Calculated properties

| crystal | system | method | remark | result |
|---|---|---|---|---|
| fluorosilicate glass (SiOF) with 7% F (modelled as Si36F8O68) | one Cl2 molecule | transition-state theory on rev-vdW-DF2 on r²SCAN+rVV10 geometries | not checked against measurements; the glass is a bond-switching model; may hold only below about 10^4 Pa; uncertain by an order of magnitude or more; a real film may be far more permeable | log10 P (P in mol m⁻¹ s⁻¹ Pa⁻¹, dilute gas, 25 °C, median of 5 cells) -35.0 |
| amorphous phase of HfO₂ | one Ne atom, at the bottleneck of one simulation cell, centered 1.31 Å from the nearest atom of the unperturbed glass, shortest guest–host contact Ne···O 2.22 Å | transition-state theory on r²SCAN+rVV10 | not checked against measurements; a learned potential made the glass; bonds of the glass change; the gas only turns or shifts at the saddle; a lower path may be missing; uncertain by an order of magnitude or more; a real film may be far more permeable | decimal logarithm of the permeability P (mol m⁻¹ s⁻¹ Pa⁻¹) of that simulation cell in the dilute-gas limit at 25 °C -63.9; decimal logarithm of the permeability P (mol m⁻¹ s⁻¹ Pa⁻¹) of that simulation cell in the dilute-gas limit at 200 °C -45.4; decimal logarithm of the permeability P (mol m⁻¹ s⁻¹ Pa⁻¹) of that simulation cell in the dilute-gas limit at 400 °C -36.0 |
| amorphous HfSiO4 | one N2 molecule, at one cell's bottleneck, centred 1.55 Å from the nearest atom of the undisturbed glass, closest contact N to O 2.42 Å | transition-state theory on r²SCAN+rVV10 | not checked against measurements; a learned potential made the glass; bonds of the glass change; what the saddle joins is unconfirmed; the top is approximate, as no saddle converged; uncertain by an order of magnitude or more; a real film may be far more permeable | decimal logarithm of the permeability P (mol m⁻¹ s⁻¹ Pa⁻¹) of that simulation cell in the dilute-gas limit at 25 °C -46.7; decimal logarithm of the permeability P (mol m⁻¹ s⁻¹ Pa⁻¹) of that simulation cell in the dilute-gas limit at 200 °C -34.9; decimal logarithm of the permeability P (mol m⁻¹ s⁻¹ Pa⁻¹) of that simulation cell in the dilute-gas limit at 400 °C -28.9; decimal logarithm of the permeability P (mol m⁻¹ s⁻¹ Pa⁻¹) of that simulation cell in the dilute-gas limit at 900 °C -22.7 |
| amorphous hydrogenated silicon nitride (SiN:H) with 20 atomic percent hydrogen (simulation cell Si₄₄N₆₂H₂₆) | one Xe atom, diffusion bottleneck in one simulation cell, ring of 7 Si + 7 N, center 1.71 Å from the nearest unperturbed host atom, closest contact d(Xe–H) = 2.51 Å | transition-state theory on r²SCAN+rVV10 | not checked against measurements; the glass is a bond-switching model; bonds of the glass change; uncertain by an order of magnitude or more; a real film may be far more permeable | decimal logarithm of the permeability P (mol m⁻¹ s⁻¹ Pa⁻¹) of that simulation cell in the dilute-gas limit at 25 °C -115.3; decimal logarithm of the permeability P (mol m⁻¹ s⁻¹ Pa⁻¹) of that simulation cell in the dilute-gas limit at 200 °C -78.2; decimal logarithm of the permeability P (mol m⁻¹ s⁻¹ Pa⁻¹) of that simulation cell in the dilute-gas limit at 400 °C -59.3 |
| low-density non-crystalline SiO₂ | one H2O molecule | transition-state theory on PBE0-D3(BJ) on r²SCAN+rVV10 geometries | not checked against measurements; the glass is a bond-switching model; may hold only below about 10^5 Pa; uncertain by an order of magnitude or more; a real film may be far more permeable; in some cells what the saddle joins is unconfirmed, or a lower path may be missing, or the top is approximate, as no saddle converged, or one of the path's saddles is unconfirmed, so the barrier may be too low | log10 P (P in mol m⁻¹ s⁻¹ Pa⁻¹, dilute gas, 25 °C, median of 5 cells) -11.0 |
| a-Si:H supercell of composition H₁₂Si₁₀₈ (hydrogen atomic fraction 10%) | one triplet O2 molecule, at the bottleneck of one simulation cell, centered 1.32 Å from the nearest atom of the unperturbed glass, shortest guest–host contact O···H 2.11 Å | transition-state theory on r²SCAN+rVV10 | not checked against measurements; a learned potential made the glass; the search can miss sites where the gas takes an electron or reacts; for the intact gas, which may also react with the glass; the gas reacts beyond the saddle; another electronic state may be lower; uncertain by an order of magnitude or more; a real film may be far more permeable | decimal logarithm of the permeability P (mol m⁻¹ s⁻¹ Pa⁻¹) of that simulation cell in the dilute-gas limit at 25 °C -36.2; decimal logarithm of the permeability P (mol m⁻¹ s⁻¹ Pa⁻¹) of that simulation cell in the dilute-gas limit at 200 °C -28.5; decimal logarithm of the permeability P (mol m⁻¹ s⁻¹ Pa⁻¹) of that simulation cell in the dilute-gas limit at 400 °C -24.5 |
| amorphous phase of ZrO₂ | one Kr atom | transition-state theory on r²SCAN on r²SCAN+rVV10 geometries | not checked against measurements; a learned potential made the glass; may be too low, as a cell with no path isn't counted; uncertain by an order of magnitude or more; a real film may be far more permeable; in some cells a lower path may be missing, or one of the path's saddles is unconfirmed, so the barrier may be too low | log10 P (P in mol m⁻¹ s⁻¹ Pa⁻¹, dilute gas, 25 °C, median of 4 cells) -126.4; log10 P (P in mol m⁻¹ s⁻¹ Pa⁻¹, dilute gas, 200 °C, median of 4 cells) -85.0; log10 P (P in mol m⁻¹ s⁻¹ Pa⁻¹, dilute gas, 400 °C, median of 4 cells) -64.1 |
| a-SiCN:H (39 at.% H, Si₃₆N₂₂C₂₈H₅₄) | one N2 molecule, at the bottleneck of one simulation cell, centered 2.04 Å from the nearest atom of the unperturbed glass, shortest guest–host contact N···H 2.09 Å | transition-state theory on r²SCAN+rVV10 | not checked against measurements; the glass is a bond-switching model; the top is approximate, as no saddle converged; uncertain by an order of magnitude or more; a real film may be far more permeable | decimal logarithm of the permeability P (mol m⁻¹ s⁻¹ Pa⁻¹) of that simulation cell in the dilute-gas limit at 25 °C -23.4; decimal logarithm of the permeability P (mol m⁻¹ s⁻¹ Pa⁻¹) of that simulation cell in the dilute-gas limit at 200 °C -20.3; decimal logarithm of the permeability P (mol m⁻¹ s⁻¹ Pa⁻¹) of that simulation cell in the dilute-gas limit at 400 °C -18.7 |
| amorphous SiO2 with one OH group to six Si (modelled as Si36O75H6) | one CO2 molecule | transition-state theory on r²SCAN on r²SCAN+rVV10 geometries | not checked against measurements; the glass is a bond-switching model; may hold only below about 10^4 Pa; uncertain by an order of magnitude or more; a real film may be far more permeable; in some cells a lower path may be missing | log10 P (P in mol m⁻¹ s⁻¹ Pa⁻¹, dilute gas, 25 °C, median of 5 cells) -30.0 |
| amorphous phase of MgSiO₃ | one H2 molecule, one cell's bottleneck, ring atoms: 2 Mg + 2 Si + 4 O, center to nearest atom of undisturbed glass: 1.8 Å, shortest contact: H–Mg 1.86 Å | transition-state theory on r²SCAN+rVV10 | not checked against measurements; a learned potential made the glass; a lower path may be missing; uncertain by an order of magnitude or more; a real film may be far more permeable | decimal logarithm of the permeability P (mol m⁻¹ s⁻¹ Pa⁻¹) of that simulation cell in the dilute-gas limit at 25 °C -41.1; decimal logarithm of the permeability P (mol m⁻¹ s⁻¹ Pa⁻¹) of that simulation cell in the dilute-gas limit at 200 °C -31.0; decimal logarithm of the permeability P (mol m⁻¹ s⁻¹ Pa⁻¹) of that simulation cell in the dilute-gas limit at 400 °C -25.9; decimal logarithm of the permeability P (mol m⁻¹ s⁻¹ Pa⁻¹) of that simulation cell in the dilute-gas limit at 900 °C -20.7 |
| hydrogen-containing amorphous carbon (36 at.% H, cell formula C₉₆H₅₄) | one H2 molecule, bottleneck geometry for a single cell: centre to nearest atom of the empty glass 1.69 Å, shortest guest–glass separation H···H 1.77 Å | transition-state theory on r²SCAN+rVV10 | this method missed its lab check on average over such films; the glass is a bond-switching model; uncertain by an order of magnitude or more; a real film may be far more permeable | decimal logarithm of the permeability P (mol m⁻¹ s⁻¹ Pa⁻¹) of that simulation cell in the dilute-gas limit at 25 °C -25.3; decimal logarithm of the permeability P (mol m⁻¹ s⁻¹ Pa⁻¹) of that simulation cell in the dilute-gas limit at 200 °C -20.9; decimal logarithm of the permeability P (mol m⁻¹ s⁻¹ Pa⁻¹) of that simulation cell in the dilute-gas limit at 400 °C -18.6 |
| amorphous phase of Ga₂O₃ | one He atom, single-cell bottleneck in a ring containing 4 gallium and 4 oxygen atoms, center-to-nearest-atom distance 1.59 Å in the pristine glass, closest approach 2.06 Å between He and O | transition-state theory on r²SCAN+rVV10 | not checked against measurements; a learned potential made the glass; uncertain by an order of magnitude or more; a real film may be far more permeable | decimal logarithm of the permeability P (mol m⁻¹ s⁻¹ Pa⁻¹) of that simulation cell in the dilute-gas limit at 25 °C -37.7; decimal logarithm of the permeability P (mol m⁻¹ s⁻¹ Pa⁻¹) of that simulation cell in the dilute-gas limit at 200 °C -28.7; decimal logarithm of the permeability P (mol m⁻¹ s⁻¹ Pa⁻¹) of that simulation cell in the dilute-gas limit at 400 °C -24.2 |
| amorphous carbon-doped silicon oxide (SiCOH) with a methyl/Si molar ratio of two thirds (represented by Si₂₇C₁₈O₄₅H₅₄) | one N2 molecule, at the bottleneck of one simulation cell, centered 1.9 Å from the nearest atom of the unperturbed glass, shortest guest–host contact N···H 2.29 Å | transition-state theory on r²SCAN+rVV10 | not checked against measurements; the glass is a bond-switching model; uncertain by an order of magnitude or more; a real film may be far more permeable | decimal logarithm of the permeability P (mol m⁻¹ s⁻¹ Pa⁻¹) of that simulation cell in the dilute-gas limit at 25 °C -24.6; decimal logarithm of the permeability P (mol m⁻¹ s⁻¹ Pa⁻¹) of that simulation cell in the dilute-gas limit at 200 °C -20.9; decimal logarithm of the permeability P (mol m⁻¹ s⁻¹ Pa⁻¹) of that simulation cell in the dilute-gas limit at 400 °C -19.0 |
| amorphous SiOC (9 at.% C, no H, modeled as Si₄₂C₁₀O₆₄) | one HF molecule, single-cell bottleneck in a ring containing 9 silicon and 9 oxygen atoms, center-to-nearest-atom distance 2.42 Å in the pristine glass, closest approach 1.57 Å between H and O | transition-state theory on r²SCAN+rVV10 | not checked against measurements; the glass is a bond-switching model; for the intact gas, which may also react with the glass; uncertain by an order of magnitude or more; a real film may be far more permeable | decimal logarithm of the permeability P (mol m⁻¹ s⁻¹ Pa⁻¹) of that simulation cell in the dilute-gas limit at 200 °C -13.1; decimal logarithm of the permeability P (mol m⁻¹ s⁻¹ Pa⁻¹) of that simulation cell in the dilute-gas limit at 400 °C -13.6; decimal logarithm of the permeability P (mol m⁻¹ s⁻¹ Pa⁻¹) of that simulation cell in the dilute-gas limit at 900 °C -14.0 |
| CH₂-bridged OSG (SiCOH) with CH₂ at 25% of the bridging sites (modeled as Si₃₂C₁₆O₄₈H₃₂) | one HF molecule, one cell's bottleneck, ring composition 9 Si, 3 C, 6 O, center 1.52 Å from the nearest unperturbed host atom, shortest guest–host distance 2.17 Å (F–H) | transition-state theory on r²SCAN+rVV10 | not checked against measurements; the glass is a bond-switching model; uncertain by an order of magnitude or more; a real film may be far more permeable | decimal logarithm of the permeability P (mol m⁻¹ s⁻¹ Pa⁻¹) of that simulation cell in the dilute-gas limit at 200 °C -12.4; decimal logarithm of the permeability P (mol m⁻¹ s⁻¹ Pa⁻¹) of that simulation cell in the dilute-gas limit at 400 °C -12.6 |
| amorphous phase of Si₄O₅N₂ | one H2 molecule | transition-state theory on r²SCAN on r²SCAN+rVV10 geometries | not checked against measurements; a learned potential made the glass; uncertain by an order of magnitude or more; a real film may be far more permeable; in some cells the top is approximate, as no saddle converged | log10 P (P in mol m⁻¹ s⁻¹ Pa⁻¹, dilute gas, 25 °C, median of 5 cells) -26.2; log10 P (P in mol m⁻¹ s⁻¹ Pa⁻¹, dilute gas, 200 °C, median of 5 cells) -21.3; log10 P (P in mol m⁻¹ s⁻¹ Pa⁻¹, dilute gas, 400 °C, median of 5 cells) -18.8; log10 P (P in mol m⁻¹ s⁻¹ Pa⁻¹, dilute gas, 900 °C, median of 5 cells) -16.1 |
| Si₂₈B₆P₄O₇₅ model of BPSG with three B and two P for every 14 Si | one Ne atom, at the bottleneck of one simulation cell, in a ring of 4 Si, 1 B, 2 P and 7 O atoms, centered 2.02 Å from the nearest atom of the unperturbed glass, shortest contact Ne–O 2.41 Å | transition-state theory on r²SCAN+rVV10 | not checked against measurements; the glass is a bond-switching model; the top is approximate, as no saddle converged; uncertain by an order of magnitude or more; a real film may be far more permeable | decimal logarithm of the permeability P (mol m⁻¹ s⁻¹ Pa⁻¹) of that simulation cell in the dilute-gas limit at 25 °C -22.4; decimal logarithm of the permeability P (mol m⁻¹ s⁻¹ Pa⁻¹) of that simulation cell in the dilute-gas limit at 200 °C -19.3; decimal logarithm of the permeability P (mol m⁻¹ s⁻¹ Pa⁻¹) of that simulation cell in the dilute-gas limit at 400 °C -17.7; decimal logarithm of the permeability P (mol m⁻¹ s⁻¹ Pa⁻¹) of that simulation cell in the dilute-gas limit at 900 °C -16.0 |
| a-SiCN:H (21 at.% H, Si₄₆N₃₂C₂₆H₂₈) | one triplet O2 molecule, one cell's bottleneck, ring composition 8 Si, 4 C, 4 N, center 1.68 Å from the nearest unperturbed host atom, shortest guest–host distance 1.87 Å (O–H) | transition-state theory on r²SCAN+rVV10 | not checked against measurements; the glass is a bond-switching model; the search can miss sites where the gas takes an electron or reacts; for the intact gas, which may also react with the glass; uncertain by an order of magnitude or more; a real film may be far more permeable | decimal logarithm of the permeability P (mol m⁻¹ s⁻¹ Pa⁻¹) of that simulation cell in the dilute-gas limit at 25 °C -35.4; decimal logarithm of the permeability P (mol m⁻¹ s⁻¹ Pa⁻¹) of that simulation cell in the dilute-gas limit at 200 °C -28.0; decimal logarithm of the permeability P (mol m⁻¹ s⁻¹ Pa⁻¹) of that simulation cell in the dilute-gas limit at 400 °C -24.2 |
| amorphous SiBCN with 8 at.% H (Si₂₈B₂₄N₅₄C₈H₁₀ model) | one CO2 molecule | transition-state theory on r²SCAN+rVV10 | not checked against measurements; the glass is a bond-switching model; may hold only below about 10^3 Pa; for the intact gas, which may also react with the glass; may be too low, as a cell with no path isn't counted; uncertain by an order of magnitude or more; a real film may be far more permeable; in some cells the gas reacts beyond the saddle | log10 P (P in mol m⁻¹ s⁻¹ Pa⁻¹, dilute gas, 25 °C, median of 3 cells) -28.8 |
| PSG with a 1:8 P:Si atomic ratio (modeled as Si₃₂P₄O₇₄) | one HCl molecule, passing through a ring of 9 Si, 1 P and 10 O at one periodic cell's bottleneck, centred 2.14 Å from the nearest atom of the undisturbed structure, closest contact 2.06 Å between H of the gas and O of the glass | transition-state theory on r²SCAN+rVV10 | not checked against measurements; the glass is a bond-switching model; for the intact gas, which may also react with the glass; a lower path may be missing; uncertain by an order of magnitude or more; a real film may be far more permeable | decimal logarithm of the permeability P (mol m⁻¹ s⁻¹ Pa⁻¹) of that simulation cell in the dilute-gas limit at 200 °C -27.2; decimal logarithm of the permeability P (mol m⁻¹ s⁻¹ Pa⁻¹) of that simulation cell in the dilute-gas limit at 400 °C -23.5; decimal logarithm of the permeability P (mol m⁻¹ s⁻¹ Pa⁻¹) of that simulation cell in the dilute-gas limit at 900 °C -19.7 |
| a-SiOₓ (x = 1.5, Si₄₄O₆₆ model) | one H2 molecule | transition-state theory on PBE0-D3(BJ) on r²SCAN+rVV10 geometries | not checked against measurements; the glass is a bond-switching model; uncertain by an order of magnitude or more; a real film may be far more permeable | log10 P (P in mol m⁻¹ s⁻¹ Pa⁻¹, dilute gas, 25 °C, median of 5 cells) -19.2; log10 P (P in mol m⁻¹ s⁻¹ Pa⁻¹, dilute gas, 200 °C, median of 5 cells) -16.8; log10 P (P in mol m⁻¹ s⁻¹ Pa⁻¹, dilute gas, 400 °C, median of 5 cells) -15.6; log10 P (P in mol m⁻¹ s⁻¹ Pa⁻¹, dilute gas, 900 °C, median of 5 cells) -14.3 |
| amorphous phase of Si₂N₂O | one triplet O2 molecule | transition-state theory on r²SCAN+rVV10 | not checked against measurements; a learned potential made the glass; the search can miss sites where the gas takes an electron or reacts; for the intact gas, which may also react with the glass; uncertain by an order of magnitude or more; a real film may be far more permeable; in some cells the gas is partly an ion, which semilocal DFT favours, or the gas reacts beyond the saddle, or another electronic state may be lower, or some of the gas's spin passes to the glass | log10 P (P in mol m⁻¹ s⁻¹ Pa⁻¹, dilute gas, 25 °C, median of 5 cells) -74.0; log10 P (P in mol m⁻¹ s⁻¹ Pa⁻¹, dilute gas, 200 °C, median of 5 cells) -52.5; log10 P (P in mol m⁻¹ s⁻¹ Pa⁻¹, dilute gas, 400 °C, median of 5 cells) -41.6; log10 P (P in mol m⁻¹ s⁻¹ Pa⁻¹, dilute gas, 900 °C, median of 5 cells) -30.4 |
| amorphous phase of Ta₂O₅ | one N2 molecule, single-cell bottleneck in a ring containing 5 tantalum and 5 oxygen atoms, center-to-nearest-atom distance 1.58 Å in the pristine glass, closest approach 2.21 Å between N and O | transition-state theory on r²SCAN+rVV10 | not checked against measurements; a learned potential made the glass; bonds of the glass change; uncertain by an order of magnitude or more; a real film may be far more permeable | decimal logarithm of the permeability P (mol m⁻¹ s⁻¹ Pa⁻¹) of that simulation cell in the dilute-gas limit at 25 °C -81.2; decimal logarithm of the permeability P (mol m⁻¹ s⁻¹ Pa⁻¹) of that simulation cell in the dilute-gas limit at 200 °C -57.0; decimal logarithm of the permeability P (mol m⁻¹ s⁻¹ Pa⁻¹) of that simulation cell in the dilute-gas limit at 400 °C -44.7 |
| amorphous SiOₓ with x = 1.75 (modelled as Si40O70) | one Ar atom, at one cell's bottleneck, in a ring of 8 Si and 7 O atoms, centred 2.54 Å from the nearest atom of the undisturbed glass, closest contact Ar to O 2.77 Å | transition-state theory on r²SCAN+rVV10 | not checked against measurements; the glass is a bond-switching model; uncertain by an order of magnitude or more; a real film may be far more permeable | decimal logarithm of the permeability P (mol m⁻¹ s⁻¹ Pa⁻¹) of that simulation cell in the dilute-gas limit at 200 °C -19.1; decimal logarithm of the permeability P (mol m⁻¹ s⁻¹ Pa⁻¹) of that simulation cell in the dilute-gas limit at 400 °C -17.6; decimal logarithm of the permeability P (mol m⁻¹ s⁻¹ Pa⁻¹) of that simulation cell in the dilute-gas limit at 900 °C -16.0 |